1. NH$_2$/NH$_3$-terminated AlN(0001), with NH$_2$ on 3/4 and NH$_3$ on 1/4 of the topmost Al atoms, bis(ethylcyclopentadienyl)ruthenium adsorbed, 1.00 nm² cell: transition-state theory on ωB97M-V//r2SCAN+rVV10 (remark: not checked against measurements; crowded by its periodic images; the polar slab has an unscreened field) activation energy of non-dissociative desorption at 250 °C (Arrhenius) 0.83 eV, log10 of the molecular desorption rate constant in s⁻¹ at 150 °C 7.4, log10 of the molecular desorption rate constant in s⁻¹ at 250 °C 9.3, log10 of the molecular desorption rate constant in s⁻¹ at 350 °C 10.6, log10 of the molecular desorption rate constant in s⁻¹ at 450 °C 11.5
2. CH$_3$NCO on Ru(10-11): rev-vdW-DF2 shortest interfacial N–Ru bond, adsorbate N to surface Ru 2.08 Å, shortest interfacial C–Ru bond, adsorbate C to surface Ru 2.16 Å, internal C-H bond length of the adsorbate 1.10 Å, length of the longest C-N bond within the adsorbed species 1.47 Å, internal C-O bond length of the adsorbate 1.24 Å